Simulation summary

Formula & Space group & System & Method & Remark & Result \\
\hline
AlInSbP & Pmm2, #25 & - & RPBE & doubtful: it includes the strain energy of another functional's geometry & formation energy per atom -0.22 eV/atom \\
SbNbC$_2$ & - & free-standing 2D crystal, two layers, turned 180°, Sb over C & DFT-LDA & - & calculated E$_g$ 0.44 eV \\
SnCsBrCl$_2$ & P4/mmm, #123 & - & PET-OMAD-S (machine-learned potential) & - & Hill-averaged shear modulus G$_H$ 9.65 GPa; Hill-averaged Young's modulus 25.55 GPa; elastic modulus C$_{11}$ 56.29 GPa; elastic modulus C$_{12}$ 9.53 GPa; elastic modulus C$_{13}$ 8.11 GPa; elastic modulus C$_{33}$ 53.45 GPa \\
Zn$_2$PBr & - & free-standing 2D crystal & PBE+D3(BJ) & doubtful & electron affinity χ 3.89 eV \\